DFT results

1. Ba₂Zn₂SiSn(112̄0) slab in P6̄m2, No. 187, film thickness 4.5 Å: HISS electron affinity χ 2.26 eV
2. YCu₂Zn(100) slab in Pnma, No. 62, film thickness 10.2 Å: HSE (remark: doubtful: it includes the strain energy of another functional's geometry) surface energy γ 1.35 J/m^2
3. ZrFeSb(112̄0) slab in P6₃mc, No. 186, film thickness 8.6 Å: HSE net magnetization 0.74 μB/atom
4. Gd₂ZnO₄ in C2/m, No. 12, Al-for-Zn substitution (AlZn), 1/4 substitution: r²SCAN net spin magnetic moment per cell 57 Bohr magnetons, largest atomic spin magnetic moment 6.923 Bohr magnetons
5. Ti₆RhCu(100) slab in I4/mmm, No. 139, film thickness 4.3 Å: HSE (remark: doubtful: it includes the strain energy of another functional's geometry) surface energy γ 1.89 J/m^2
6. CoPd₂(001) slab in I4/mmm, No. 139, film thickness 22.2 Å: SOGGA net magnetization 0.91 μB/atom
7. Ba₃Ga₂Ge₂(010) slab in Immm, No. 71, film thickness 12.4 Å: HSEsol work function φ 3.22 eV
8. LiC2HO2 in P-1, (110) surface, 8.9 Å film: CHGNet 0.3.0+D3(BJ) (machine-learned potential) surface energy γ 0.31 J/m^2
9. Sr₂PdIn₂, (001) slab, thickness t ≈ 11 Å (ordered-cell indices): HSE work function φ 3.15 eV
10. In₃GaAl₄Sb₈ in Pm, No. 6: HSE calculated largest E_g near the Fermi energy 0.947 eV, calculated electronic gap between occupied and empty levels 0.947 eV
11. double perovskite Sr₂LuBiO₆(010) slab, film thickness 5.9 Å: r²SCAN electron affinity χ 3.63 eV
12. Mg5IrPd4 in P4/mmm: PET-OMAD-S (machine-learned potential) VRH shear modulus G 34.04 GPa, E_VRH 92.32 GPa, elastic stiffness c11 119.8 GPa, elastic stiffness c12 106.8 GPa, elastic stiffness c13 92.90 GPa, elastic stiffness c33 135.7 GPa